DFT results

r2SCAN gives IrPt2 (P-3m1, no. 164) (NM calculation) a formation energy per atom of 0.06 eV/atom.
r2SCAN gives Rb2Hf2O5 (C2/m, no. 12) a rigidity modulus of 25 GPa and an E-modulus of 66 GPa.
r2SCAN predicts that BaPdPt2 (P63/mmc) has a bulk modulus B of 123 GPa.
r2SCAN predicts that Y2GaIrW2O12 (Pc, no. 7) has a volume of 11.6 Å3/atom.
r²SCAN+rVV10 predicts that CsTbMo2O8 (Pccm, no. 49) (remark: 4f moments left out) has a total magnetic moment per atom of 0.00 μ_B/atom.
the study of adsorption in HSE06 (starting from r²SCAN's structures) gives SrCu3Al2 (100) (Pnma, no. 62) a hybrid-DFT (HSE06) adsorption energy for *H of -0.75 eV, a hybrid-DFT (HSE06) adsorption energy for *N of -0.70 eV and a HSE06 adsorption energy of H relative to that of N of -0.04 eV.
r²SCAN+rVV10 predicts that Sc2Ta2W3Re2 (I4mm, no. 107) has a bulk modulus B of 197 GPa.
r2SCAN predicts that Mg3Pt (10-10) (P63/mmc, no. 194) has a work function of 3.37 eV.